Calculated properties

r2SCAN+rVV10 predicts that Sr$_{4}$TlSb$_{3}$O [I4/mcm, No. 140] has an absorptive part of the interband relative permittivity at 0.5 eV of 8.2, an absorptive part of the interband relative permittivity at 0.75 eV of 4.4, an absorptive part of the interband relative permittivity at 1 eV of 5.6, an absorptive part of the interband relative permittivity at 1.25 eV of 5.7, an absorptive part of the interband relative permittivity at 1.5 eV of 8.3 and an absorptive part of the interband relative permittivity at 2 eV of 13.